Calculated properties

We ran EAM (force field) on bcc ruthenium metal and found that its energy relative to hcp is 216.3 meV atom⁻¹.

We ran PET-OMAD-S (machine-learned potential) on B4 magnesium selenide and found that its Θ_D (elastic) is 210.1 K.

We ran MACE-MPA-0 (machine-learned potential) on FeIn2RuSc2 [Amm2] (remark: without LO-TO splitting) and found that its highest Γ-point phonon frequency is 238 1/cm.

When CInTa2 [R3m] is calculated with PET-OMAD-S (machine-learned potential), the K_0 is 173 GPa.

When nickel germanide (NiGe) [Pmmn] is calculated with DFT (PBEsol), the K_0 is 158 GPa.

When Al2As3Ga4P3 [P-4m2] is calculated with hybrid DFT (HSE06), the theoretical min. direct gap is 2.125 eV.

When YInSe3 [Pnma] is calculated with r2SCAN+D3(BJ)-ATM, the static dielectric constant κ is 27.4.

When TiWS2Te2 [P-6m2] is calculated with DFT-LDA, the net magnetization is 0.00 μB per atom.

We ran DFT (PBEsol) on InLaSe2 [R3m] and found that its formation energy per atom is -1.28 eV/atom.

When CaFe2Si2 [I4/mmm] (+2% uniaxial strain along [100]) is calculated with DFT (r2SCAN), the wavenumber of the lowest-lying optical phonon at the Brillouin zone centre (negative if imaginary) is 160.4 1/cm.

We ran SevenNet-0 (machine-learned potential) on Rb2S3ScSeY [Pm] and found that its volume is 27.2 Å3/atom.

When LaNiSi2 [R-3m] (constrained to the SrNiSi2 lattice) is calculated with DFT (PBEsol), the resistivity ρ at 300 K is 20.1 uOhm cm.